First-principles data

ScZn2Ge (P4/mmm), neutral scandium-on-germanium antisite, calculated in a cell of 32 atoms by WC => electronic DOS in a window of about ±0.4 eV centered on the Fermi energy 0.444 states/eV per atom